* Cs2PbSnCl6 (P4/m), -3% uniaxial strain along [110]: HSE06@PBE calculated band gap 1.9 eV
* AlB3N4 (P-6m2, No. 187), pressurized to 4 GPa: TASK calculated band gap 3.1 eV